With r2SCAN, we obtain for a (1 1 0)-oriented AlSi₂C₂N surface (Cmc2₁) a surface energy γ of 2.46 J m⁻².

Calculations on ZrPaSrNaO₆ (P2₁) with derived from HSE06, and from the study of self-trapping (r²SCAN, with the carrier's self-interaction removed), with any spin-orbit correction yield a calculated E_g (incl. any SOC shift) − small electron polaron level depth of 3.24 eV.

With r2SCAN, we obtain for HfTa3Ir4Ge4 (P-43m) (no spin) a heat of formation of -0.72 eV atom⁻¹.

With r2SCAN, we obtain for Al₅O₁₀As (Pmn2₁) a volume of 11.6 Å^3/atom.

Calculations on Cl on S's site in Cd4SeS3 (Pmn21) with the study of a defect (r²SCAN, against HSE06's band edges) yield a formation energy of the defect with the Fermi level at mid-gap, under growth conditions that favour it of -0.27 eV.

Calculations on Tl4Y7UCl28 (P1) with r²SCAN+rVV10 yield a ρ_calc of 4.05 g cm⁻³, an E_compound − E_competing phases of 11 meV atom⁻¹ and a cohesion energy of 4.45 eV atom⁻¹.

Calculations on a (2 0 1)-oriented rhodium ditelluride surface (Pa3̄) with r²SCAN+rVV10 yield a workfunction of 4.79 eV.

With r2SCAN, we obtain for Ti5N6 (C2/m) a ρ_calc of 4.86 g cm⁻³, an E_compound − E_competing phases of 16 meV atom⁻¹, a cohesion energy of 6.53 eV atom⁻¹ and a N(E_F) of 0.29 per eV per atom.

With r²SCAN+U+rVV10, we obtain for Ti₃Lu₂Cs₂O₁₀ (C2/c) a ρ_calc of 6.50 g cm⁻³ and an E_compound − E_competing phases of 12 meV atom⁻¹.

Calculations on Rb2Ir2Pt2GeSiAs2 (C2) with PBEsol yield a bulk modulus B_0 of 53 GPa.

With r2SCAN, we obtain for NiZnAl2 (Fm-3m) a ρ_calc of 5.67 g cm⁻³, an E_compound − E_competing phases of 199 meV atom⁻¹, a cohesion energy of 3.53 eV atom⁻¹ and a N(E_F) of 0.32 per eV per atom.

With r2SCAN, we obtain for Cu17AlP9 (I-4m2) a shear modulus of 49 GPa and a tensile modulus of 130 GPa.